Simulation summary

Formula, System, Method, Remark, Result
Si(100)-(2×1):H with one H per dimer atom, "etch step (*Si)2SiBr2 + Br2(g) → (*Si)SiBr3 + *SiBr (Br2 breaking the Si-Si back bond; once the site has reacted with 1 HBr), periodic slab with a lateral area of 1.18 nm²", r2SCAN+rVV10, -, "ZPE correction to the reactant adsorption energy 0.01 eV; zero-point energy difference, product minus isolated reactants 0.02 eV"
clean GaAs(001)-c(4×4)β, "reaction H2Se(g) → SeH* + H* (dissociative adsorption) at the two atoms of one dimer (bare As and bare As), the dimer is the middle one of its block, 1.28 nm² cell", RPBE//r2SCAN+rVV10, r2SCAN+rVV10 missed its lab check on barriers, barrier height referenced to the adsorbed state 1.10 eV; energy of the transition state above the separated reactants 1.19 eV; reverse activation barrier Ea(rev) 0.20 eV; effective energy barrier (largest climb from any state to any later state on the path) 1.19 eV
reaction Ru(EtCp)(dmpd)* → Ru(dmpd)* + (EtCp)* on Ru(10-15) precovered with 5.9 O per nm², "1.69 nm² cell, dmpd: 2,4-dimethylpentadienyl", r2SCAN+rVV10//rev-vdW-DF2, "the same calculation in rev-vdW-DF2 missed its lab check on clean surfaces' barriers; the barrier may be far too high, as the path may not begin at the reactant's lowest pose; the layer rearranges into a higher form than its reference, and a lower one may exist; the search may have missed a lower arrangement of the layer", saddle-point energy with respect to the gaseous reactant -0.85 eV
wurtzite Al0.67Sc0.33N with 8.33% Zn and 8.33% Hf on the cation sublattice, "no applied stress, one quasirandom Al24Sc16Hf4Zn4N48 supercell, single-domain homogeneous reversal by way of the h-BN-type structure", HSE06 on r2SCAN+rVV10 geometries, not checked against measurements, "transition-state energy for polarization switching, relative to the initial polar state 45.5 meV per formula unit"
"polar o-phase HfO2 (Pca21, No. 29) with Se at an anion-site fraction of 6.25%", "relaxed lattice, Hf32O60Se4 simulation cell", r²SCAN, not checked against measurements, "isotropic aggregate bulk modulus, (KV + KR)/2 198 GPa; polycrystalline shear modulus in the Hill approximation 87 GPa"
"acetylacetone (enol) adsorbed on fluorinated bixbyite In2O3(111), with 10.1 F per nm²", "adsorbed without dissociation, 0.56/nm²", ωB97M-V//r2SCAN+rVV10, not checked against measurements; one of several forms of this termination, binding energy to the surface (negative if bound) -1.48 eV
Ru solute at the Σ9 (114)[1-10] STGB in fcc Ir, "substitutional at Ir site, 0.8 solute atoms/nm²", LAK + Landauer transport, the same calculation in r2SCAN missed its lab check on pure metals' clean boundaries; a lower structure may exist; the solute hardly binds there; the solute's site lies off the boundary plane; may not be converged, "excess specific resistance relative to the clean boundary -0.001 fΩ m²; specific resistance (resistance × area) 0.569 fΩ m²; ⟨R⟩, average electron reflection probability 53.4 %; area-normalized Landauer conductance 0.9381 ×10¹⁵ S/m²"
V_Si close to the interface of Si grown pseudomorphically on Si0.75Ge0.25(001), "7.6 Å deep in Si0.75Ge0.25 from interface 1, site coordinated by 1 Ge and 3 Si", HISS, one site in one model; a broken-symmetry spin state; the same calculation in HSE06 missed its lab check, defect transition level (+1/0) above EV of Si0.75Ge0.25 0.10 eV; defect transition level (0/-1) above EV of Si0.75Ge0.25 0.72 eV